[r²SCAN-D4//ωB97X-D3(BJ)] gaseous Ga(OH), name: hydroxogallium (remark: not checked against measurements): IE_v = 9.56 eV, AIE = 9.49 eV